[r2SCAN+rVV10] bare TiN(100) surface, reaction C2H6ClSi* → CH3* + CH3ClSi* at a full inhibitor layer of dichlorodimethylsilane (bound by SiMe2Cl2 → SiC2H6Cl* + Cl*; 1.7 per nm²), 1.78 nm² cell (remark: this method missed its lab check on layers' densities and losses; the products may lie far above their lowest places): heat of reaction at the DFT energy level (ΔE), to adsorbed products = 1.30 eV
[transition-state theory on optB88-vdW//r2SCAN+rVV10] amine-functionalized monoclinic HfO2(001) bearing 3.8 bridging NH2 and 3.8 bridging OH groups per square nanometer, reaction O-H* + HfCl4 → O-HfCl3* + HCl, 1.06 nm² cell, gas at 10 Pa (remark: not checked against measurements; the slab has a lower form): Arrhenius activation energy of the gaseous product's desorption step, 250 °C = 0.51 eV, 250 °C desorption rate constant of the gaseous product, as log10(k/s⁻¹) = 10.8
[transition-state theory on r2SCAN+rVV10] clean (110) facet of W, WOCl4 adsorbed on a full inhibitor layer of butanethiol (bound by BuSH → C4H9S* + ½ H2; 6.1 per nm²), 1.48 nm² cell (remark: not checked against measurements; the adsorbed precursor is ionized, so this holds only at about one per cell; with estimated vibrations): activation energy for molecular desorption from the Arrhenius equation at 400 °C = 1.19 eV, log10 of the desorption prefactor of the molecularly adsorbed species in s⁻¹ at 400 °C = 16.7, 250 °C rate constant for desorption as the intact molecule, as log10(k/s⁻¹) = 5.3, 400 °C rate constant for desorption as the intact molecule, as log10(k/s⁻¹) = 7.8, 550 °C rate constant for desorption as the intact molecule, as log10(k/s⁻¹) = 9.4
[transition-state theory on rev-vdW-DF2//r2SCAN+rVV10] amorphous SiO2 with 4.1 OH/nm², reaction C5H10F3OSi* + H* → C5H11F3OSi at a full inhibitor layer of (dimethylamino)dimethyl(3,3,3-trifluoropropyl)silane (bound by SiMe2(C2H4CF3)(NMe2) + H* → SiC5H10F3* + C2H7N; 2.1 per nm²), 1.45 nm² cell (remark: r2SCAN+rVV10 missed its lab check on layers' densities and losses; one patch of a glass that a learned potential made; the reference surface relaxed to a lower form; the slab has a lower form): Arrhenius activation energy of the gaseous product's desorption step, 250 °C = 0.68 eV, 250 °C desorption rate constant of the gaseous product, as log10(k/s⁻¹) = 11.3